rVV10 run on C4Br4S3 in No. 2, +0.75% equibiaxial strain in (010) (remark: doubtful) finished: direction-averaged hole mass m_h (harmonic mean) = 2.545 m0
PBEsol run on Sn3Lu4GeO14 in No. 166 (remark: doubtful) finished: direction-averaged hole mass m_h (harmonic mean) = 1.124 m0